Calculated properties

At the GGA-PBEsol level, a B substitutional on C (site 1 of 2) in HfMoC (P31m) (1 in 9) shows a near-Fermi-level density of states (DOS, window half-width ≈ 0.4 eV) of 0.542 states/eV per atom.

At the r²SCAN level, a Zn substitutional on In (site 3 of 4) in ordered In₀.₈Ga₀.₂Sb (Cm) (1 in 12) (remark: doubtful) shows a near-Fermi-level density of states (DOS, window half-width ≈ 0.4 eV) of 0.134 states/eV per atom.